1. a Ga dangling bond (backed by three N) with added OH near the interface of SiO2 on the polar faces of GaN, 0.6 Å into the GaN from interface 1, the Ga face, (0001), of GaN against SiO2: r2SCAN (remark: one site in one model; one charge is only metastable; a lower structure may be missing; the passivant also bonds to other atoms; the same calculation in HSE06 missed its lab check) energy of the +1/0 transition level relative to the valence-band edge of GaN -0.49 eV